First-principles data

crystal & symmetry & case & functional & remark & result & experiment \\
\hline
Ta$_2$O$_5$ & Cm, No. 8 & point defect W$_{\mathrm{Ta}}$, site 2a at 0.48 0 0.45, in the growth that favours it most & r2SCAN with HSE06 band edges & - & formation energy (E$_F$ = E$_g$/2) 2.29 eV & - \\
ScNi2IrB & P4/mmm & 193Ir Mössbauer spectrum & r2SCAN meta-GGA & - & Ir quadrupole splitting -3.74 mm/s; electric field gradient V$_{zz}$ at Ir -24.3 ×10²¹ V/m²; EFG asymmetry (Ir) 0.00 & - \\
Y2Ni3RhP4 & P-4m2 & - & r2SCAN meta-GGA & - & universal anisotropy 0.69 & - \\
chalcopyrite GaAlN$_2$ & - & point defect Mn$_{\mathrm{Ga}}$ & r2SCAN with HSE06 band edges & - & (+/0) donor level above the valence band 1.57 eV; acceptor ionization energy (0/-) 2.37 eV & - \\
LaMnNiP$_2$ & I$\bar{4}$m2, No. 119 & - & r2SCAN with spin–orbit coupling & - & orbital moment of La for c-axis magnetisation -0.014 μ_B; orbital moment of Mn for c-axis magnetisation 0.001 μ_B; orbital moment per La atom (M ∥ a) -0.006 μ_B; orbital moment per Mn atom (M ∥ a) 0.014 μ_B & - \\
Ga2BiSb & I-42d & - & r2SCAN+rVV10 & - & DOS at the Fermi level (SOC included) 0.016 per eV per atom & - \\
SrIrF$_6$·2H$_2$O & P2$_1$/c, No. 14 & - & r2SCAN meta-GGA & - & electric field gradient V$_{zz}$ at Ir -43.0 ×10²¹ V/m²; EFG asymmetry (Ir) 0.05 & - \\
PtS2O6F2 & P-3 & - & r2SCAN+rVV10 & - & Pt root mean square displacement (1D RMSD) at 0 K 0.036 angstrom; S root mean square displacement (1D RMSD) at 0 K 0.047 angstrom; O root mean square displacement (1D RMSD) at 0 K 0.069 angstrom; F root mean square displacement (1D RMSD) at 0 K 0.073 angstrom & - \\
IrAgIn$_4$ & I4/mcm, No. 140 & - & r2SCAN meta-GGA & - & electric field gradient V$_{zz}$ at Ir 2.99 ×10²¹ V/m²; EFG asymmetry (Ir) 0.00; Ir NQCC (absolute value) 59.0 MHz; highest Ir NQR frequency 29.5 MHz & - \\
Ba$_2$VN$_3$ & Cmce, No. 64 & point defect Va$_{\mathrm{V}}$ & r2SCAN with HSE06 band edges & further charges may be stable & ZPL energy for hole capture by the -1 charge state 1.57 eV; reorganisation energy λ for hole capture by a centre of charge -1 0.71 eV; PL band maximum ħω_max for radiative capture of a VBM hole in charge state -1 0.86 eV; photoluminescence linewidth at room temperature for recombination of a valence-band hole with the defect in charge state -1 0.59 eV & - \\
GaAlSbAs & R3m, No. 160 & - & HSE06 with spin–orbit coupling & - & undoped electrical conductivity over relaxation time at room temperature 0.28 ×10¹⁸ per Ω m s; undoped electrical conductivity over relaxation time at 600 K 0.92 ×10¹⁸ per Ω m s; undoped electrical conductivity over relaxation time at 900 K 1.9 ×10¹⁸ per Ω m s & - \\
HfAuSi & Cmcm, No. 63 & 197Au Mössbauer spectrum & r2SCAN meta-GGA & - & Au quadrupole splitting -0.69 mm/s; electric field gradient V$_{zz}$ at Au -5.82 ×10²¹ V/m²; EFG asymmetry (Au) 0.89 & - \\
MgP$_2$ & Cmce, No. 64 & holes & HSE06 with spin–orbit coupling & - & maximum S²σ/τ at 600 K 18 ×10¹⁰ W/(m K² s); maximum S²σ/τ at 900 K 39 ×10¹⁰ W/(m K² s) & - \\
UFe5Si3 & P4/mmm & - & r2SCAN meta-GGA & - & DOS at the Fermi level (SOC included) 0.70 per eV per atom & - \\
Pu$_2$Cl$_2$F$_3$ & C2/m, No. 12 & - & r2SCAN+U & - & E above hull 19 meV/atom & - \\
Ba$_8$Rh$_3$Pt & R$\bar{3}$m, No. 166 & - & r2SCAN+rVV10 & - & electric field gradient V$_{zz}$ at Pt -9.89 ×10²¹ V/m²; EFG asymmetry (Pt) 0.00 & - \\
Rb & Im-3m & - & HSE06+D3 & - & rigidity modulus μ of the isotropic aggregate 1.13 GPa; tensile modulus (isotropic) 3.04 GPa; aggregate Poisson's ratio 0.344; single-crystal elastic constant C11 3.7 GPa; single-crystal elastic constant C12 3.0 GPa; single-crystal elastic constant C13 3.0 GPa & shear modulus 0.91 GPa (bcc), Young's modulus 2.35 GPa (bcc), Poisson's ratio 0.3 (bcc, 298 K), C11 2.96 GPa (single crystal, 298 K), C12 2.5 GPa (bcc, 298 K) \\
FeCo$_2$Pt$_3$ & Cmmm, No. 65 & - & r2SCAN with spin–orbit coupling & - & orbital moment of Fe for c-axis magnetisation 0.071 μ_B; orbital moment per Fe atom (M ∥ a) 0.076 μ_B & - \\
Ag$_7$AsS$_6$ & P2$_1$3, No. 198 & on the r2SCAN structure & G0W0@r2SCAN, plus r2SCAN's shift by spin-orbit coupling & - & computed VBM–CBM gap 1.63 eV & - \\
Sr$_2$RhSbO$_6$ & P2$_1$/c, No. 14 & point defect W$_{\mathrm{Sb}}$, in the growth that favours it most & r2SCAN with HSE06 band edges & further charges may be stable & formation energy (E$_F$ = E$_g$/2) -0.24 eV & - \\
TaPd$_4$Au$_3$ & C2/m, No. 12 & - & r2SCAN meta-GGA & - & EFG asymmetry (Ta) 0.33 & - \\
Cr$_3$Rh$_4$ & C2/m, No. 12 & - & r2SCAN meta-GGA & - & Curie temperature (Tc) 712 K; spin-wave stiffness coefficient 1590 meV Å²; A$_{exch}$ 13 pJ/m & - \\
Ca3Ni7Ag2 & R-3m & - & r2SCAN with spin–orbit coupling & - & magnetocrystalline anisotropy K 0.046 MJ/m³; magnetocrystalline anisotropy energy 0.0076 meV per magnetic atom & - \\
VFePd4 & Pmmm & - & r2SCAN with spin–orbit coupling & - & magnetocrystalline anisotropy K 0.14 MJ/m³; magnetocrystalline anisotropy energy 0.037 meV per magnetic atom; anisotropy field 1.2 T; magnetic hardness parameter 1.42; theoretical (BH)_max 17 kJ/m³ & - \\